DFT results

1T-HfS2 in P-3m1, P on S's site by DD-RSH-CAM (remark: unreliable, as a larger cell changes the relaxation energy greatly; this method missed its lab check on levels) -> reorganization energy for electron capture by the q = 0 defect 0.47 eV, average vibrational quantum for electron capture by a centre of charge 0 27 meV
the gas-phase dissociative ionization e⁻ + YCl3(C2H4) → YCl2(C2H4)⁺ + Cl + 2 e⁻ by CCSD(T)//ωB97X-D3(BJ) (remark: not checked against measurements) -> thermodynamic threshold (T = 0 K) 11.44 eV